Compound	Symmetry	Theory	Largest spin moment on one atom [μB]
NiLaO2	R-3m	hybrid DFT (HSE06)	0.914